Simulation summary

- MgCdSe2 in Cm, monoclinic: DFT-HSE06 calculated band-gap energy 2.52 eV
- LaY4Rh5 in P4/mmm, tetragonal: DFT-r2SCAN interband ε_2 at 3 eV 11, interband ε_2 at 5 eV 9.3
- Pt2Cu3Zn3 in Pmmm, orthorhombic: DFT-r2SCAN ΔE_f -0.36 eV/atom
- Ti2Ir5ZnB2 in P4/mbm, tetragonal: DFT-r2SCAN ΔE_f -0.72 eV/atom
- RbPbAuS2 in Cmme: r2SCAN+rVV10 calculated smallest same-k valence-to-conduction gap with SOC 0.66 eV
- Bi4HgSeS6 in C2/m, monoclinic: r2SCAN+rVV10 Hg–S nearest-neighbor distance 2.40 Å, Bi–S nearest-neighbor distance 2.61 Å, Bi–Se nearest-neighbor distance 2.94 Å
- MgHfTi in P4/nmm: DFT-r2SCAN Hf 5d projected DOS at the Fermi level (states/eV per Hf atom) 0.58, Ti 3d projected DOS at the Fermi level (states/eV per Ti atom) 0.97
- C7H6Cl2O3S in P-1, triclinic: r2SCAN+rVV10 compression modulus 14 GPa